DFT results

non-crystalline In-Ga oxide of metal composition In:Ga = 1:5, O atom (of a hydroxyl; neighbours Ga at 1.88 Å (which has 4 O), Ga at 1.89 Å (5 O); H at 1.043 Å; 1.04 Å from the defect) at interstitial H (charge +1; as a hydroxyl; nearest metals Ga at 2.3 Å, Ga at 2.6 Å, Ga at 2.8 Å, Ga at 2.8 Å and Ga at 2.8 Å) by r2SCAN ΔSCF (remark: a learned potential made the glass; without the cell's charged background, about 0.2 eV higher per unit of positive charge) -> core-level O 1s binding-energy shift (relative to its element's mean in the defect-free film) 1.45 eV